First-principles data

According to LDA, A15 V3Ir in Pm-3n has a calculated band gap of 0.00 eV. When V3Ir (Pm-3n) is measured, the band gap is 0 eV (A15, a metal, no gap). According to HSE06, orthorhombic VBr<sub>2</sub>Cl in Ama2, orthorhombic (on the lattice of TiBr2Cl) (remark: doubtful) has a calculated band gap of 1.59 eV. According to HSE06, tetragonal intermetallic HfZr<sub>2</sub>In in P4/mmm, tetragonal has a calculated band gap of 0.00 eV. According to LDA, tetragonal intermetallic TiNi<sub>4</sub>Al<sub>5</sub> in P4/mmm, tetragonal (+2% biaxial strain in the (001) plane) has a calculated band gap of 0.00 eV. According to HSE06, monoclinic U<sub>2</sub>CoS<sub>5</sub> (uranium cobalt sulfide) in C2/c, monoclinic (+3% biaxial strain in the (001) plane) (remark: doubtful) has a calculated band gap of 1.13 eV. According to r²SCAN+SOC, orthorhombic intermetallic Li<sub>5</sub>Ir<sub>6</sub>Al in Immm, orthorhombic (on the lattice of Mg5Ir6Al) has a calculated band gap of 0.00 eV. According to PBEsol+DMFT, NbRuCo4 in F-43m has a calculated band gap of 0.00 eV. According to HSE06, trigonal Ti<sub>2</sub>N<sub>2</sub>Se in P-3m1, trigonal has a calculated band gap of 0.00 eV. At the DD-r²SCANH level, trigonal Sr<sub>3</sub>Ga<sub>3</sub>Ge<sub>2</sub>TaO<sub>14</sub> in P321, trigonal shows a calculated band gap of 6.96 eV. At the PBEsol+SOC level, hexagonal HfNi<sub>6</sub>Ge<sub>6</sub> (hafnium nickel germanide) in P6/mmm, hexagonal (+1.5% biaxial strain in the (0001) plane, other dimensions held) shows a calculated band gap of 0.00 eV. At the r²SCAN level, tetragonal CaMoO<sub>3</sub> (calcium molybdenum oxide) in I4/mcm, tetragonal shows a calculated band gap of 0.00 eV. According to r²SCAN+rVV10, rhombohedral Bi<sub>3</sub>Se<sub>4</sub> (bismuth selenide) in R-3m, rhombohedral has a calculated band gap of 0.00 eV.